{"formula": "tetragonal Pd4S", "sg": "#114", "xc": "PBEsol", "enthalpy of formation [eV/atom]": -0.23, "measured": "formation enthalpy -16.5 kcal/mol (298 K)"}
{"formula": "cubic Ca3GeN", "sg": "#221", "case": "silicon at the germanium position, 1 out of 8", "xc": "r2SCAN", "substitutional energy [eV]": 0.57}
{"formula": "orthorhombic Rh2V", "sg": "#62", "xc": "r2SCAN", "mean density of states in a window of roughly ±0.4 eV centred on EF [states/eV per atom]": 0.869}
{"formula": "ZrNb2N", "sg": "P4/nmm", "case": "(100) surface, 9.8 Å film", "xc": "LDA", "theoretical Eg [eV]": 0.00}
{"formula": "rhombohedral Ni2FeRhO6", "sg": "#146", "case": "palladium at the rhodium position, 1 out of 4", "xc": "PBEsol", "total magnetic moment per cell [μB]": 11, "maximum local spin moment [μB]": 1.333}
{"formula": "hexagonal IrTiGe(11-20) surface", "sg": "#187", "case": "10.6 Å thick", "xc": "v2-sregTM", "mean density of states in a window of roughly ±0.2 eV centred on EF [states/eV per atom]": 0.932}
{"formula": "orthorhombic Cu6Ag(100) surface", "sg": "#71", "case": "6.6 Å thick", "xc": "r2SCAN", "remark": "doubtful", "mean density of states in a window of roughly ±0.2 eV centred on EF [states/eV per atom]": 0.275}
{"formula": "orthorhombic Rh3Ir5", "sg": "#65", "case": "neutral rhodium vacancy defect (next to 8 Ir and 4 Rh), 32-atom host supercell, Ir-rich regime", "xc": "HSE06", "remark": "doubtful: it includes the strain energy of another functional's geometry", "E_form [eV]": 2.04}